monoclinic HfO2, Al–Al complex (Al_Hf–Al_Hf), charge -1, spin 1/2, about C1 symmetry, nucleus: Hf with 7 O at 2.02 to 2.32 Å, 2.18 Å from the atom with the most spin; PBEsol on HSE06 geometries (remark: this charge is never the stable one); net spin on the atom (in its Voronoi cell): -0.003 electrons
(101) face of α-cristobalite (SiO2) bearing 4.9 single silanols (≡Si–OH) per square nanometre, reaction Mg-O-H* + AlMe3 → Mg-O-AlMe2* + CH4 (next cycle's ligand exchange; following O-H* + MgCp2 → O-Mg(C5H5)* + CpH and then O-Mg(C5H5)* + H2O → O-Mg(OH)* + CpH; the grafted Mg is bonded to two O and one OH of the surface), 1.63 nm² surface cell; r²SCAN+rVV10 (remark: the reference surface relaxed to a lower form; the starting fragment isn't quite the equation's; the surface rearranged as it relaxed); zero-point correction to the transition-state energy (relative to the separated reactants): -0.10 eV; zero-point correction to the reaction energy (from the separated reactants to the separated products): -0.03 eV
ZnO(0001) (wurtzite, hydroxylated, 5.6 bridging OH/nm²), Cl atom (bonded to 2 Zn of the surface; accepting an H bond from O) of reacted HCl (split into Cl (on Zn) and H (on O)), surface concentration Γ = 0.92 nm⁻²; HSE06 ΔSCF on r²SCAN+rVV10 geometries (remark: not checked against measurements; the slab has an unscreened polarization field; other products may be lower); core-level Cl 2p3/2 binding-energy shift (relative to Cl bonded to H in gaseous HCl): -5.52 eV
SiH3CH3* → SiH2CH3* + H* on Si-terminated PtSi(011) (b < a < c) with 5.1 F nm⁻² preadsorbed, 1.58 nm² surface supercell; RPBE//rev-vdW-DF2 (remark: it binds differently on the clean surface); energy of the transition state less that on the clean surface, both relative to the gas: 0.23 eV
clean Rh(111) surface, band of the skeletal bend at Mo bonded to five F and three Rh (mixed with the skeletal bend at Rh bonded to F and 9 Rh; skeletal bend at Rh bonded to F, Mo and 9 Rh; the lower in wavenumber of 2 such; one mode per cell) at the reacting site after the step MoF6 → MoF5* + F*, 1.0 nm² supercell; rev-vdW-DF2 (remark: such values missed their lab check in r2SCAN+rVV10; the product may have lower forms); harmonic wavenumber: 275 cm-1
initially bare TiN(100), then modified (N replaced by O: 11.2 per nm²), recoil ejection of Ti from the surface, kick along the outward normal to the Ti atom, which has 5 Ti-O bonds to the surface and lies 0.88 Å below the highest atom, 0.71 nm² cell at 0 K; r²SCAN+rVV10 on r²SCAN geometries (remark: not checked against measurements; the free atom's calculated spin isn't the real one's); frozen-atom removal energy (to take neutral Ti far away with every atom frozen): 6.34 eV
single O atom inserted into amorphous Ti47N33O20, in one cell, at the highest saddle of the easiest endless path, with nearby atoms Ti 1.93, Ti 2.00, Ti 2.08, Ti 2.15 Å away; r2SCAN (remark: a learned potential made the glass; no mode is imaginary here, as the unstable one also moves the host); vibrational frequency of O in the fixed host (lowest of three modes): 341 cm⁻¹; vibrational frequency of O in the fixed host (middle of three modes): 465 cm⁻¹; vibrational frequency of O in the fixed host (highest of three modes): 530 cm⁻¹
zinc-blende InP, P interstitial, spin magnetic moments of 1 and 0 μB in charge states 0 and -1, respectively; r2SCAN (remark: one charge would lose its carrier to a band); mass-weighted displacement ΔQ between the charge states (0/-1): 7.75 amu^½ Å; largest displacement of an atom between the charge states (0/-1): 0.37 Å
4H-SiC, complex formed by Ge replacing Si and vanadium replacing Si, 4H polytype, charge 0, spin 1/2, on the hexagonal site of Si and the quasi-cubic site of Si, about Cs symmetry, nucleus: Si with 4 C at 1.87 to 1.89 Å, 3.05 Å from the atom with the most spin, mean of 2 alike; DD-PBE0 on HSE06 geometries; net spin on the atom (in its Voronoi cell): 0.008 electrons
gaseous ZnH2, name: zinc dihydride; binary-encounter-Bethe (BEB) theory on G0W0 levels//ωB97X-D3(BJ) (remark: not checked against measurements); total electron-impact ionization cross section at 12 eV: 0.186 Å²; total electron-impact ionization cross section at 15 eV: 0.781 Å²; total electron-impact ionization cross section at 20 eV: 1.70 Å²; total electron-impact ionization cross section at 30 eV: 2.93 Å²; total electron-impact ionization cross section at 50 eV: 3.86 Å²; total electron-impact ionization cross section at 70 eV: 4.07 Å²
an O vacancy near the interface of orthorhombic HfO2(100) on amorphous SiO2, 1.8 Å into the orthorhombic HfO2 from interface 1, total charge 0, reaction: the O vacancy + H2 → 2 H on its cations; HISS + transition-state theory with a kT/h prefactor (remark: one path at one site in one model; an end point may not be fully relaxed; more than one step, with one saddle converged; not checked against measurements); log10 of the zero-point-corrected forward rate per second (at 125 °C): 5.9; log10 of the zero-point-corrected forward rate per second (at 400 °C): 9.0
amorphous ternary oxide containing indium and zinc in a mole ratio of 1 to 2, O atom (neighbours Zn at 1.98 Å (which has 4 O), Zn at 1.99 Å (4 O), Zn at 2.00 Å (4 O), In at 2.08 Å (5 O); 2.38 Å from the defect) at an O vacancy (charge +2; the missing O was bonded to 2 In and 2 Zn; nearest metals In at 2.4 Å, Zn at 2.5 Å, Zn at 2.7 Å, In at 2.8 Å and Zn at 2.9 Å); HSE06 on r²SCAN geometries (remark: such values missed their lab check; a learned potential made the glass; includes a lasting rearrangement of the glass); quadrupole coupling C_Q of ¹⁷O: -3.56 MHz; field-gradient asymmetry η: 0.43